Computed values

When C₂H₄NO₂⁻ binding to [Ga(H₂O)₆]³⁺ in water to give [Ga(C₂H₄NO₂)(H₂O)₄]²⁺ with release of 2 H₂O (ligand, in any protonation state: glycinate) is calculated with PBE0-D3(BJ)/SMD//B3LYP-D4 with 12 explicit outer waters (remark: the same calculation in ωB97M-V/SMD missed its lab check; the method's mean absolute error on like measurements is 2.2 log units), the log10 of the binding constant at 25 °C is 10.3. We ran ωB97M-V/SMD//B3LYP-D4 with 12 explicit outer waters on the displacement of 2 H₂O from [Cu(H₂O)₆]²⁺(aq) by C₅H₅N(aq) to form [Cu(C₅H₅N)(H₂O)₄]²⁺(aq) (ligand, in any protonation state: pyridine) (remark: this method missed its lab check; the method's mean absolute error on like measurements is 1.8 log units) and found that its log10 of the binding constant at 25 °C is 5.8 and its standard Gibbs energy of reaction at 25 °C is -33.4 kJ/mol. We ran r2SCAN-D4/SMD//B3LYP-D4 with no outer waters on the aqueous equilibrium [La(H2O)9]³⁺ + NH3 ⇌ [La(NH3)(H2O)7]³⁺ + 2 H2O (remark: the same calculation in ωB97M-V/SMD missed its lab check; the method's mean absolute error on like measurements is 8.8 log units) and found that its log10 of the binding constant at 25 °C is -0.7. We ran LC-ωPBE-D3(BJ)/SMD//B3LYP-D4 with no outer waters on the ligand exchange [Ni(H₂O)₆]²⁺ + C₃H₅O₃⁻ ⇄ [Ni(C₃H₅O₃)(H₂O)₄]⁺ + 2 H₂O in aqueous medium (ligand, in any protonation state: L-lactate) (remark: the same calculation in ωB97M-V/SMD missed its lab check; the method's mean absolute error on like measurements is 8.8 log units) and found that its log10 of the binding constant at 25 °C is 8.0. When the aqueous equilibrium [IrCl(H2O)5]²⁺ + Cl⁻ ⇌ [IrCl2(H2O)4]⁺ + H2O is calculated with ωB97M-V/SMD//B3LYP-D4 with no outer waters (remark: this method missed its lab check; the method's mean absolute error on like measurements is 8.1 log units; a structure keeps a stray imaginary mode), the log10 of the binding constant at 25 °C is 11.9 and the standard Gibbs energy of reaction at 25 °C is -67.7 kJ/mol. We ran PBE0-D3(BJ)/SMD//B3LYP-D4 with no outer waters on the complex formation step CH₅N + [Ga(H₂O)₆]³⁺ ⇌ [Ga(CH₅N)(H₂O)₅]³⁺ + H₂O in aqueous medium (ligand, in any protonation state: methylamine) (remark: the same calculation in ωB97M-V/SMD missed its lab check; the method's mean absolute error on like measurements is 8.8 log units) and found that its log10 of the binding constant at 25 °C is 7.4. When the anation of [Ir(H₂O)₆]³⁺ by NO₃⁻ in aqueous medium to yield [Ir(NO₃)(H₂O)₅]²⁺ and H₂O (ligand, in any protonation state: nitrate) is calculated with ωB97M-V/SMD//B3LYP-D4 with 12 explicit outer waters (remark: this method missed its lab check; the method's mean absolute error on like measurements is 1.8 log units), the log10 of the binding constant at 25 °C is -0.6 and the standard Gibbs energy of reaction at 25 °C is 3.4 kJ/mol. We ran PBE0-D3(BJ)/SMD//B3LYP-D4 with 12 explicit outer waters on the aqueous-phase ligand exchange [Ni(H₂O)₆]²⁺ + C₂F₃O₂⁻ → [Ni(C₂F₃O₂)(H₂O)₅]⁺ + H₂O (ligand, in any protonation state: trifluoroacetate) (remark: the same calculation in ωB97M-V/SMD missed its lab check; the method's mean absolute error on like measurements is 2.2 log units) and found that its log10 of the binding constant at 25 °C is 3.8. We ran r2SCAN-D4/SMD//B3LYP-D4 with 12 explicit outer waters on the aqueous equilibrium [Ru(H2O)6]³⁺ + CHN4⁻ ⇌ [Ru(CH2N4)(OH)(H2O)4]²⁺ + H2O (ligand, in any protonation state: tetrazolate) (remark: the same calculation in ωB97M-V/SMD missed its lab check; the method's mean absolute error on like measurements is 1.9 log units) and found that its log10 of the binding constant at 25 °C is 14.1. When the aqueous-phase ligand exchange [Y(HO₂)(H₂O)₆]²⁺ + HO₂⁻ → [Y(HO₂)₂(H₂O)₅]⁺ + H₂O (ligand, in any protonation state: peroxide) is calculated with ωB97M-V/SMD//B3LYP-D4 with no outer waters (remark: this method missed its lab check; the method's mean absolute error on like measurements is 8.1 log units), the log10 of the binding constant at 25 °C is 9.6 and the standard Gibbs energy of reaction at 25 °C is -54.9 kJ/mol. We ran LC-ωPBE-D3(BJ)/SMD//B3LYP-D4 with no outer waters on the aqueous equilibrium [NbF6]⁻ + F⁻ ⇌ [NbF7]²⁻ (remark: the same calculation in ωB97M-V/SMD missed its lab check; the method's mean absolute error on like measurements is 8.8 log units) and found that its log10 of the binding constant at 25 °C is 5.4. When [Cu(C₂H₇NO)(H₂O)₂]⁺(aq) + C₂H₇NO(aq) ⇌ [Cu(C₂H₇NO)₂]⁺(aq) + 2 H₂O (ligand, in any protonation state: ethanolamine) is calculated with ωB97M-V/C-PCM//B3LYP-D4 with no outer waters (remark: the same calculation in ωB97M-V/SMD missed its lab check), the log10 of the binding constant at 25 °C is 8.8. We ran LC-ωPBE-D3(BJ)/SMD//B3LYP-D4 with no outer waters on the anation of [La(H₂O)₉]³⁺ by C₂H₃O₂⁻ in aqueous medium to yield [La(C₂H₃O₂)(H₂O)₈]²⁺ and H₂O (ligand, in any protonation state: acetate) (remark: the same calculation in ωB97M-V/SMD missed its lab check; the method's mean absolute error on like measurements is 8.8 log units) and found that its log10 of the binding constant at 25 °C is 5.1. We ran LC-ωPBE-D3(BJ)/SMD//B3LYP-D4 with no outer waters on the aqueous-phase ligand substitution [Ni(H₂O)₆]²⁺ + C₇H₄O₃²⁻ → [Ni(C₇H₄O₃)(H₂O)₄] + 2 H₂O (ligand, in any protonation state: salicylate) (remark: the same calculation in ωB97M-V/SMD missed its lab check; the method's mean absolute error on like measurements is 8.8 log units) and found that its log10 of the binding constant at 25 °C is 21.1. We ran PBE0-D3(BJ)/SMD//B3LYP-D4 with 12 explicit outer waters on the aqueous equilibrium [Al(HO2)2(H2O)4]⁺ + HO2⁻ ⇌ [Al(HO2)3(H2O)3] + H2O (ligand, in any protonation state: peroxide) (remark: the same calculation in ωB97M-V/SMD missed its lab check; the method's mean absolute error on like measurements is 2.2 log units) and found that its log10 of the binding constant at 25 °C is 4.0. When the binding of C₂H₃O₂⁻ to [Zn(C₂H₃O₂)(H₂O)₅]⁺ in water to form [Zn(C₂H₃O₂)₂(H₂O)₄] and H₂O (ligand, in any protonation state: acetate) is calculated with ωB97M-V/C-PCM//B3LYP-D4 with no outer waters (remark: the same calculation in ωB97M-V/SMD missed its lab check), the log10 of the binding constant at 25 °C is 9.3. We ran PBE0-D3(BJ)/SMD//B3LYP-D4 with no outer waters on the anation of aqueous [AuBr(H₂O)₃]²⁺ by Br⁻ yielding [AuBr₂(H₂O)₂]⁺ + H₂O (remark: the same calculation in ωB97M-V/SMD missed its lab check; the method's mean absolute error on like measurements is 8.8 log units) and found that its log10 of the binding constant at 25 °C is 27.5. We ran r2SCAN-D4/SMD//B3LYP-D4 with 12 explicit outer waters on the aqueous equilibrium [CeF3(H2O)5]⁺ + F⁻ ⇌ [CeF4(H2O)4] + H2O (remark: the same calculation in ωB97M-V/SMD missed its lab check; the method's mean absolute error on like measurements is 1.9 log units) and found that its log10 of the binding constant at 25 °C is 4.5. We ran DLPNO-CCSD(T)/CBS//B3LYP-D4 plus ωB97M-V/SMD solvation with no outer waters on the anation of [Ga(H₂O)₆]³⁺ by CH₂N₅⁻ in aqueous medium to yield [Ga(CH₃N₅)(OH)(H₂O)₄]²⁺ and H₂O (ligand, in any protonation state: 5-aminotetrazolate) (remark: the same calculation in ωB97M-V/SMD missed its lab check; the method's mean absolute error on like measurements is 9.5 log units) and found that its log10 of the binding constant at 25 °C is 14.3. We ran ωB97M-V/C-PCM//B3LYP-D4 with no outer waters on the aqueous ligand substitution [FeF₅(H₂O)]²⁻ + F⁻ → [FeF₆]³⁻ + H₂O (remark: the same calculation in ωB97M-V/SMD missed its lab check) and found that its log10 of the binding constant at 25 °C is 4.1. We ran r2SCAN-D4/SMD//B3LYP-D4 with no outer waters on the aqueous equilibrium [In(H2O)6]³⁺ + C2H4NO2⁻ ⇌ [In(C2H4NO2)(H2O)4]²⁺ + 2 H2O (ligand, in any protonation state: glycinate) (remark: the same calculation in ωB97M-V/SMD missed its lab check; the method's mean absolute error on like measurements is 8.8 log units) and found that its log10 of the binding constant at 25 °C is 19.9. We ran ωB97M-V/C-PCM//B3LYP-D4 with no outer waters on [ZrCl₄(H₂O)₂] + Cl⁻ = [ZrCl₅(H₂O)]⁻ + H₂O in water (remark: the same calculation in ωB97M-V/SMD missed its lab check) and found that its log10 of the binding constant at 25 °C is 6.6. When C₅HF₆O₂⁻ binding to [Al(H₂O)₆]³⁺ in water to give [Al(C₅HF₆O₂)(H₂O)₄]²⁺ with release of 2 H₂O (ligand, in any protonation state: hexafluoroacetylacetonate) is calculated with PBE0-D3(BJ)/SMD//B3LYP-D4 with no outer waters (remark: the same calculation in ωB97M-V/SMD missed its lab check; the method's mean absolute error on like measurements is 8.8 log units), the log10 of the binding constant at 25 °C is 10.1. We ran r2SCAN-D4/SMD//B3LYP-D4 with 12 explicit outer waters on C₃H₄N₂ binding to [Co(C₃H₄N₂)(H₂O)₅]²⁺ in water (giving [Co(C₃H₄N₂)₂(H₂O)₄]²⁺ + H₂O) (ligand, in any protonation state: pyrazole) (remark: the same calculation in ωB97M-V/SMD missed its lab check; the method's mean absolute error on like measurements is 1.9 log units) and found that its log10 of the binding constant at 25 °C is 4.3.